DFT results

Crystal	Symmetry	Theory	Electron effective mass at 17° from c* [m₀]	m_e* (17° from [100]) [m₀]	Effective mass of electrons along the crystallographic b axis [m₀]
C10H14N4S2	P21/c, No. 14	r2SCAN+rVV10	2.1	3.3	4.7